| Formula | Symmetry | Case | Method | Remark | Result |
|---|---|---|---|---|---|
| reaction [Ga(C6H5N3)(H2O)5]³⁺ ⇌ [Ga(C6H5N3)(OH)(H2O)4]²⁺ + H⁺ in aqueous solution | - | ligand, in any protonation state: benzotriazole | r2SCAN-D4/SMD//B3LYP-D4 with no outer waters and a literature proton hydration energy | the same calculation in ωB97M-V/SMD missed its lab check; the method's mean absolute error on like measurements is 4.0 log units | pK_a at 25 °C -2.9 |
| product complex of the gas-phase protolysis Ir(MeCp)(chd) + N2H4 → Ir(NH2NH)(chd) + MeCpH | - | singlet; MeCpH: 1-methylcyclopentadiene, chd: 1,3-cyclohexadiene | PBE0-D3(BJ)//ωB97X-D3(BJ) | not checked against measurements | ΔH(298 K) relative to separated reactants 74.3 kJ mol⁻¹ |
| TiN(111) slab capped by a complete O plane in place of the next N plane, with one O–H bond per three capping O atoms | - | C atom (in C2H7N, which has no bond to the surface; bonded to 3 H and N; one of 2 alike) of reacted Sn(NMe2)4 (split into C6H20N3Sn (with H2 from the slab, with no bond to the surface) and C2H7N (with H from the slab, with no bond to the surface)), adsorption density 1.08 nm⁻² | r2SCAN ΔSCF on r2SCAN+rVV10 geometries | not checked against measurements; an idealized termination; other products may be lower | initial-state component of the C 1s chemical shift with respect to carbon bonded to 3 H and one N in gaseous tetrakis(dimethylamino)tin, after adding the work function of the surface before adsorption -0.25 eV |
| O vacancy with added H near the amorphous Al2O3/amorphous In3GaZn2O8 interface | - | depth in a-Al2O3 = 0.4 Å, relative to interface 2 | r2SCAN | one site in one model; includes a wider rearrangement of the stack; not checked against measurements | energy required to remove the H atom to a free neutral atom at fixed defect charge +1 3.47 eV |
| conversion of H2O* and I* into HI* and OH* over the silicon-terminated (10-11) facet of hexagonal MoSi2 | - | - | r2SCAN+rVV10//rev-vdW-DF2 | the same calculation in rev-vdW-DF2 missed its lab check; the surface itself rearranges | ETS − EIS, with the reactants adsorbed separately as the initial state 0.86 eV |
| amorphous SiO2 after drying, with 1.4 free OH/nm² and exposed, strained Si centers | - | surface Si atom (bonded to 4 O, and to C of the adsorbate; 1.0 Å below the adsorbate-free surface's top heavy atom) beside intact adsorbed AlMe3, adsorption density 0.69 nm⁻² | r2SCAN ΔSCF on r2SCAN+rVV10 geometries | its lab check passed, but had no case like this; one small patch, and a learned potential made the glass; the surface is metastable, as it has a lower form; partly dissociated, with a bond stretched by over 18%; at best metastable, as a reacted form is lower | Si 2p3/2 core ionization energy (relative to the vacuum level of the surface with no adsorbate, calibrated using one experimental peak) 108.91 eV; Si 2p3/2 core-level shift with respect to the substrate line 0.10 eV; Si 2p3/2 BE shift from the substrate line (initial-state part only) 0.47 eV; ΔBE_final(Si 2p3/2) vs. substrate peak -0.37 eV |
| ZnGaInO4 | P2/m, monoclinic | Sb-for-Ga substitution, Ga and Zn ordered in rows, charge +2, atom: O with 1 Ga at 1.95 Å, 1 Sb at 2.05 Å and 2 Zn at 2.10 Å, 2.1 Å from the defect | PBEsol ΔSCF on r2SCAN geometries | such values missed their lab check | O 1s binding energy shift with respect to the corresponding site in the pristine bulk 1.63 eV; O 1s core-level shift with respect to the site-averaged pristine bulk value 1.73 eV |
| bare (111)-oriented iridium surface | - | surface Ir atom (bonded to H and 9 Ir; level with the adsorbate-free surface's top heavy atom; one of 2 alike) beside reacted Si2H6 (split into H2Si2 (on Ir) and 4 × H (on Ir)), adsorption density 0.98 nm⁻² | r2SCAN ΔSCF on r2SCAN+rVV10 geometries | its lab check passed, but had no case like this; other products may be lower | binding energy Eb of the iridium 4f7/2 level with respect to the Fermi energy after calibration to one experimental line 60.34 eV; Ir 4f7/2 core-level shift with respect to the substrate line -0.47 eV; Ir 4f7/2 BE shift from the substrate line (initial-state part only) -0.49 eV; ΔBE_final(Ir 4f7/2) vs. substrate peak 0.02 eV |
| a-InGaZnO (In:Ga:Zn = 2:2:1) | - | O atom (bonded to 1 In and 2 Ga; 2.80 Å from the defect) at interstitial H (charge +1; as a hydroxyl; nearest metals Ga at 2.5 Å, Ga at 2.5 Å, In at 2.6 Å, Ga at 2.7 Å and In at 3.1 Å) | HSE06 on r2SCAN geometries | such values missed their lab check; a learned potential made the glass | ¹⁷O NMR quadrupolar coupling parameter C_Q 5.31 MHz |
| (30-31)[1-210] symmetric tilt grain boundary in hcp Os | - | - | r2SCAN | not checked against measurements | work of separation of the interface 5.54 J/m2 |
| bare (010) surface plane of NiSi (Pnma indexing, shortest cell edge along b) | - | reaction HfCl4 → HfCl3* + Cl* (with further changes of bonds), 1.13 nm² surface unit cell | RPBE//r2SCAN+rVV10 | r2SCAN+rVV10 missed its lab check on barriers; the slab has a lower form | apparent barrier (transition state vs. separated reactants) 0.11 eV |
| zinc blende GaN doped with 8.33% La on the cation sites | - | σ = 0, single SQS configuration, Ga44La4N48 | HSE06 on r2SCAN+rVV10 geometries | this method missed its lab check | computed bandgap (counting any defect levels) 2.75 eV |
| Si(100)-(2×1):H with one H on each dimer atom | - | etch step (*O)(*Si)(*SiH)SiH + HCl(g) → (*O)(*Si)SiHCl + *SiH2 (HCl breaking the Si-Si dimer bond; O inserted in one of its back bonds), surface unit cell of 1.18 nm² | transition-state theory on RPBE//r2SCAN+rVV10 | r2SCAN+rVV10 missed its lab check on barriers | log10 of the rate of passing over the activation barrier in s⁻¹ per available site, gas reactant at 1 Torr, 25 °C -23.9; log10 of the rate of passing over the activation barrier in s⁻¹ per available site, gas reactant at 1 Torr, 250 °C -12.2; log10 of the rate of passing over the activation barrier in s⁻¹ per available site, gas reactant at 1 Torr, 600 °C -5.9 |
| wurtzite AlN | P63mc | Y on Al's site next to a vacancy of Al, net spin 2 μB at charge -1 and 1 μB at charge -2, in a metastable form at charge -2 | HSE06 | - | configuration coordinate displacement ΔQ for the -1/-2 transition 1.70 amu^½ Å; largest single-atom relaxation between charge states -1 and -2 0.30 Å |
| A-type La2O3 | - | Ti-for-La substitution, ground-state structure at each charge state q | r2SCAN | not checked against measurements | donor level (+1/0) above Ev 3.60 eV; rate of change with pressure of ET − EV for the (+1/0) level -20 meV/GPa; pressure coefficient of EC − ε(+1/0) 21 meV/GPa |
| a-InGaZnO (In:Ga:Zn = 3:1:2) | - | In atom (bonded to 5 O; 3.12 Å from the defect) at interstitial H (charge +1; as a hydroxyl; nearest metals In at 2.6 Å, In at 2.6 Å, In at 2.7 Å, In at 3.1 Å and In at 3.3 Å) | r2SCAN | such values missed their lab check, which had only other elements; a learned potential made the glass | C_Q(¹¹⁵In) -365 MHz; quadrupole asymmetry parameter η 0.40 |
| a-InGaZnO (In:Ga:Zn = 5:1:6) | - | In atom (bonded to 4 O; to 6 O without the defect; 2.60 Å from the defect) at an O vacancy (charge 0; the missing O was bonded to 4 In; nearest metals In at 1.5 Å, In at 2.1 Å, In at 2.2 Å, In at 2.6 Å and Zn at 3.7 Å) | r2SCAN | not checked against measurements; a learned potential made the glass; with the core hole its sign may differ | initial-state In 1s binding energy relative to the average for indium in the defect-free film 0.96 eV; ΔEB(In 1s, initial state) with respect to the same site in the defect-free cell 0.51 eV |
| Hf0.5Zr0.5O2:Si (polar orthorhombic, Pca2_1) with Si on 3.12% of cation sites and 1.56% of O sites vacant, the vacancies uncompensated | - | zero external stress, one special quasi-random Zr16Hf15SiO63 cell, domain-wall-free switching with interchange of the spacer and polar layers | LDA | not checked against measurements | end-point energy difference of the switching path (final minus initial) at fixed dopant arrangement 8.0 meV per formula unit; Ps = ΔP/2 along the c axis 53.6 μC/cm2 |
| a 2-atom Sb cluster on Ti(0001) | - | lowest form found, unreacted with the surface | r2SCAN+rVV10 | this method missed its lab check; the slab's magnetism may be an artefact; a cluster fell apart in this method | average adatom–adatom binding energy per atom of the cluster, isolated-adatom reference (positive = attractive) -0.08 eV; energy cost of splitting off one atom as an isolated adatom -0.16 eV; mean adsorption energy per atom relative to free atoms (positive = exothermic) 4.46 eV |
| the gas-phase ligand exchange SiH(CH3)3 + Si2H6 → SiH2(CH3)2 + CH3SiH2SiH3 | - | - | PBE0-D3(BJ)//ωB97X-D3(BJ) | not checked against measurements | enthalpy change of the reaction at 298 K 5.1 kJ mol⁻¹ |
| oxygen vacancy near the a-Al2O3/a-SiO2 interface | - | 1.2 Å deep in the a-Al2O3 layer measured from interface 1, bonded to 3 Al | TASK | one site in one model; a nearby site is lower; a lower state of another sort isn't counted; includes a wider rearrangement of the stack; a lower structure may be missing; the same calculation in HSE06 missed its lab check | U_eff = E(q+1) + E(q−1) − 2E(q) at q = +1 -1.22 eV |
| the reaction H2* → 2 H* on Si-terminated C54-TiSi2(111) | - | - | rev-vdW-DF2 | DFT didn't follow the whole path | r‡(H–H), breaking bond 1.15 Å; imaginary frequency of the transition state (magnitude, rigid slab) 923 cm-1; q_ads(TS), net Bader charge -0.51 e; ZPE correction to Ea,fwd 0.00 eV |
| monoclinic HfO2 | - | complex of a F-for-O substitution and a F interstitial, charge -1, spin 1/2, on the O site with 3 Hf at a mean 2.08 Å, about C1 symmetry, nucleus: F with 3 Hf at 2.18 to 2.30 Å, 1 F at 2.23 Å and 1 O at 2.39 Å, part of the defect, 2.3 Å from the atom with the most spin | HSE06 | - | atomic spin population (Voronoi partitioning) 0.007 electrons; l = 1 component of the spin population in the atom's PAW sphere 0.001 electrons |
| Re adatom on free-standing graphene with a divacancy | - | activated state for permeation through the membrane | r2SCAN+rVV10 | - | d⊥ from the sheet mid-plane 0.08 Å; net Bader charge of Re 1.38 e; μ_Re (Hirshfeld) 0.97 Bohr magnetons; total magnetisation 1 Bohr magnetons; minimum Re–C separation 1.89 Å; structural deformation energy of the sheet 3.18 eV |